DFT results

r2SCAN+rVV10 gives tetragonal Mo5Si3(100) on a cubic TaC(100) substrate a work of separation of 3.34 J/m², a shortest distance across of 2.05 Å and a contact potential of 0.528 eV.